First-principles data

| crystal | symmetry | system | functional | calculated direct band gap [eV] |
|---|---|---|---|---|
| cesium sodium osmium oxide CsNaOsO<sub>4</sub> | I-4 | under biaxial strain of -1.5% in the (100) plane | GLLB-SC | 2.410 |